First-principles data

* aluminum (Al) (#225), Ti_Al at the ISF on the (111) plane, relative to its site in the bulk: r²SCAN (VASP) (remark: not checked against measurements; the reference site may not be converged) site energy (1.2 Å from the fault's middle, in hexagonal stacking) -0.101 eV, site energy (3.5 Å from the fault's middle, in cubic stacking) -0.071 eV, site energy (5.8 Å from the fault's middle, in cubic stacking) 0.016 eV, site energy (10.4 Å from the fault's middle, in cubic stacking) -0.047 eV
* free-standing (001) slab of polar orthorhombic (Pca21) HfO2 with 6 cation layers, polar axis c, with 1 × (NH2⁻ added on the positive face and H⁺ added on the negative face) per 26 Å² cell: HSE06 on r²SCAN+rVV10 geometries (remark: this method missed its lab check; sensitive to the arrangement of H; the k-mesh can miss a band edge) ionisation energy (from the bulk band edge, polarization's positive face) 6.28 eV, ionisation energy (from the bulk band edge, polarization's negative face) 7.55 eV
* AlN with an amorphous structure, reaction Al-N + HBr → Al-Br + H-N of one molecule with one Al-N bond, at one 1.86 Å bond picked for a low transition state, with the attacked Al bonded to 4 N, and the leaving N to 4 Al at angles of 86°, 107° and 162° to the bond: rev-vdW-DF2 on r²SCAN+rVV10 geometries (remark: the same calculation in r2SCAN+rVV10 missed its lab check on reaction energies; a learned potential made the glass; other bonds change too; the search is unsure in glasses with a metal; the molecule falls apart with no barrier; the attacked bond doesn't fully break) reaction energy (from the free gas and the empty glass, negative if favourable) 0.21 eV
* low-density amorphous InGaZnO4 (5.24 g/cm³), 8 non-hydroxyl O atoms (those within 4 Å of the defect) at interstitial H (charge -1; as a hydroxyl; nearest metals Zn at 2.5 Å, In at 2.7 Å, In at 2.9 Å, Zn at 3.0 Å and In at 3.4 Å): r²SCAN (remark: not checked against measurements; a learned potential made the glass; the structure isn't a minimum in HSE06; it may ionize in a larger cell; metals trap two of the electrons, and in HSE06 such forms are almost never as stable as charge +1; without the cell's charged background, about 0.2 eV higher per unit of positive charge) mean initial-state O 1s binding-energy shift (relative to the same atoms without the defect) -0.21 eV